## hydroxyl-covered β-Ga2O3(010) slab with 5.8 terminal and 5.8 bridging OH per nm² of surface, surface O atom (bonded to Ga, and to Mo of the adsorbate; 1.7 Å below the adsorbate-free surface's top heavy atom) beside intact adsorbed MoF6, adsorption density 0.73 nm⁻²
r²SCAN+rVV10 results
remark: at best metastable, as a reacted form is lower; a bond of the surface opens
bond length O-Ga: 1.94 Å
bond length O-Mo (to the adsorbate): 1.81 Å